Task: estimate the PBE+D3(BJ) result for monoclinic calcium magnesium chloride (CaMgCl4) (C2/m) (+1% uniaxial strain along [010]).
Answer: maximum first-shell bond length around chlorine 2.734 Å and strain averaged over the two transverse directions -0.282 %

Q: What does GGA-PBEsol give for AgInAsCl (I212121) (-1% biaxial strain in the (001) plane)?
A: The maximum first-shell bond length around chlorine is 2.788 Å.

Task: estimate the GGA-PBE result for Li3AgCl3Br (I4mm) (remark: doubtful).
Answer: maximum first-shell bond length around chlorine 2.893 Å

Q: What does PBE+D3(BJ) give for orthorhombic AsClV (Amm2) (-2.4% uniaxial strain along [001])?
A: The maximum first-shell bond length around chlorine is 2.391 Å and the strain averaged over the two transverse directions is 1.130 %.

Q: What does GGA-PBEsol give for monoclinic rubidium potassium chloride (RbK5Cl6) (C2/m) (+1.5% biaxial strain in the (100) plane)?
A: The maximum first-shell bond length around chlorine is 3.230 Å and the lattice strain perpendicular to the (100) planes is -1.629 %.

Q: What does PBE+D3(BJ) give for triclinic Cl3In4P3 (P-1) (-2% biaxial strain in the (001) plane)?
A: The maximum first-shell bond length around chlorine is 2.830 Å and the lattice strain perpendicular to the (001) planes is 0.927 %.

Task: estimate the r²SCAN result for cotunnite (lead chloride) (+0.75% biaxial strain in the (010) plane).
Answer: maximum first-shell bond length around chlorine 3.150 Å

Task: estimate the PBE+D3(BJ) result for monoclinic yttrium lutetium chloride (YLuCl6) (C2) (+0.5% uniaxial strain along [100]).
Answer: maximum first-shell bond length around chlorine 2.647 Å and strain averaged over the two transverse directions -0.158 %

Q: What does GGA-PBEsol give for orthorhombic magnesium thallium aluminum chloride (Mg2TlAlCl8) (Cmmm) (at 1 GPa)?
A: The maximum first-shell bond length around chlorine is 2.496 Å and the volumetric change is -8.688 %.

Task: estimate the rev-vdW-DF2 result for monoclinic manganese(II) chloride (MnCl2) (C2/m) (-1.2% biaxial strain in the (001) plane).
Answer: maximum first-shell bond length around chlorine 2.520 Å and lattice strain perpendicular to the (001) planes 0.926 %

Task: estimate the GGA-PBE result for orthorhombic cesium rubidium chloride (Cs3RbCl4) (Cmmm) (-1% uniaxial strain along [010]).
Answer: maximum first-shell bond length around chlorine 4.268 Å and strain averaged over the two transverse directions 0.148 %

Task: estimate the GGA-PBE result for orthorhombic ClFRb2 (Pma2) (-1% uniaxial strain along [100]).
Answer: maximum first-shell bond length around chlorine 3.321 Å and strain averaged over the two transverse directions 0.203 %

Q: What does GGA-PBEsol give for AgNa4Cl5 (Immm)?
A: The maximum first-shell bond length around chlorine is 2.811 Å.

Task: estimate the rev-vdW-DF2 result for monoclinic Cl2InP2V (Pm) (-0.5% biaxial strain in the (100) plane).
Answer: maximum first-shell bond length around chlorine 2.507 Å and lattice strain perpendicular to the (100) planes 0.625 %

Task: estimate the PBE+D3(BJ) result for monoclinic aluminum chloride (AlCl3) (C2/m) (+0.5% uniaxial strain along [010]).
Answer: maximum first-shell bond length around chlorine 2.333 Å and strain averaged over the two transverse directions -0.092 %